First-principles data

rev-vdW-DF2 gives the elementary step SiH3SiHSiH3(ad) → SiH3SiH(ad) + SiH3(ad) on HfSi(210) terminated by Si atoms (axis order b < c < a) a d(Si–Si) at the saddle point for the bond being cleaved of 4.01 angstrom, a ν‡ (magnitude of the imaginary frequency, fixed slab) of 112 1/cm, a transition-state net Bader charge of the adsorbate of -1.26 e and a ZPE difference between transition state and initial state of -0.04 eV.
rev-vdW-DF2 predicts that Si2H6* → 2 SiH3* on Si-terminated C54 TiSi2(111) with 1.7 C6H6/nm² preadsorbed (lateral cell area: 1.82 nm²) (remark: the saddle is mainly another motion than the bond's breaking; further bonds break past the saddle) has a d(Si–Si) at the saddle point for the bond being cleaved of 2.81 angstrom, a ν‡ (magnitude of the imaginary frequency, fixed slab) of 587 1/cm, a transition-state net Bader charge of the adsorbate of -0.62 e and a ZPE difference between transition state and initial state of -0.04 eV.
rev-vdW-DF2 gives Si3H8* → SiH3SiH2* + SiH3* on CO-precovered (3.4 nm⁻²) Co/Si-terminated CoSi(100) (lateral cell area: 1.17 nm²) (remark: the barrier may be too low, as DFT didn't follow the whole path) a d(Si–Si) at the saddle point for the bond being cleaved of 3.44 angstrom, a ν‡ (magnitude of the imaginary frequency, fixed slab) of 67 1/cm, a transition-state net Bader charge of the adsorbate of 0.32 e and a ZPE difference between transition state and initial state of 0.02 eV.
rev-vdW-DF2 gives the elementary step Si2H6_ad → 2 SiH3_ad on Ru(10-15) with an O precoverage of 8.9 × 10¹⁴ atoms/cm² (lateral cell area: 1.35 nm²) (remark: the layer rearranges into a higher form than its reference, and a lower one may exist; the search may have missed a lower arrangement of the layer) a d(Si–Si) at the saddle point for the bond being cleaved of 2.46 angstrom, a ν‡ (magnitude of the imaginary frequency, fixed slab) of 170 1/cm, a transition-state net Bader charge of the adsorbate of 0.53 e and a ZPE difference between transition state and initial state of -0.03 eV.